First-principles data

- bare alpha-Al2O3 (0001), B atom (bonded to 3 H, and to O of the surface) of intact adsorbed BH3, coverage 0.73 × 10¹⁴ cm⁻²: PBEsol ΔSCF on r2SCAN+rVV10 geometries (remark: its lab check passed, but had no case like this) core-level B 1s binding energy (from the vacuum level of the adsorbate-free surface, calibrated to one measured line) 194.90 eV
- OH-terminated α-cristobalite SiO2(101) bearing 4.9 single Si–OH groups per square nanometer, B atom (in C4H10BO2; bonded to 2 O, and to O of the surface) of the adsorbed product of the step O-H* + B(OEt)3 → O-B(OEt)2* + EtOH, coverage 0.61 × 10¹⁴ cm⁻²: PBEsol ΔSCF on r2SCAN+rVV10 geometries (remark: its lab check passed, but had no case like this; the product may have lower forms) core-level B 1s binding energy (from the vacuum level of the adsorbate-free surface, calibrated to one measured line) 198.21 eV
- bare cubic TaN(100), distorted, B atom (bonded to 4 H and B; one of 2 alike) of intact adsorbed B2H6, coverage 0.65 per nm²: r2SCAN ΔSCF on r2SCAN+rVV10 geometries (remark: its lab check passed, but had no case like this; the thin slab distorts; the surface is metastable, as it has a lower form; the slab is probably too thin, so it may be 0.4 eV off; at best metastable, as a reacted form is lower) core-level B 1s binding energy (from the Fermi level, calibrated to one measured line) 189.78 eV
- AlN(10-10) (clean surface), B atom (in B2H6; bonded to 4 H, and to Al of the surface) of reacted B2H6 (rearranged), coverage 1.08 × 10¹⁴ cm⁻²: HSE06 ΔSCF on r2SCAN+rVV10 geometries (remark: its lab check passed, but had no case like this; other products may be lower) core-level B 1s binding energy (from the vacuum level of the adsorbate-free surface, calibrated to one measured line) 194.19 eV